crystal	symmetry	method	result
Cu6AlSn	#187	r2SCAN	absorption of a small sphere in water (400 to 700 nm) 23 μm²/μm³; absorption of a small sphere in water (700 to 1350 nm) 2.0 μm²/μm³
C6H10Ag2I2N2S2	#2	r2SCAN+rVV10	nearest neighbours (C–H) 1.09 Å; nearest neighbours (C–N) 1.32 Å; nearest neighbours (C–S) 1.68 Å; nearest neighbours (Ag–S) 2.60 Å; nearest neighbours (Ag–I) 2.77 Å
Tl3PaS4	#65	r2SCAN+rVV10	electrons per atom (filled shells, Tl 6s) 1.9; band centre from the valence band top (filled shells, Tl 6s) -4.65 eV; electrons per atom (filled shells, Tl 6p) 0.9; electrons per atom (filled shells, Pa 6d) 2.7; electrons per atom (filled shells, Pa 5f) 1.6; band centre from the valence band top (filled shells, Pa 5f) -1.91 eV
Mg2Cu3Al2	#166	r2SCAN	resistivity times mean free path along worst axis 14.0 ×10⁻¹⁶ Ω m²
RbLiCoO3	#63	r2SCAN+U	net moment 0.00 μB/atom
Hf3TiBi4	#59	r2SCAN+rVV10	states at the Fermi level per eV per atom of its element (Hf 5d) 0.63; states at the Fermi level per eV per atom of its element (Ti 3d) 1.19; states at the Fermi level per eV per atom of its element (Bi 6s) 0.031; states at the Fermi level per eV per atom of its element (Bi 6p) 0.38
MnGeS3	#14	r2SCAN	mean spins with what they induce (Mn) 4.89 μB
MgPd3B	#9	r2SCAN	nearest neighbours (Pd–B) 2.08 Å; nearest neighbours (Mg–Pd) 2.63 Å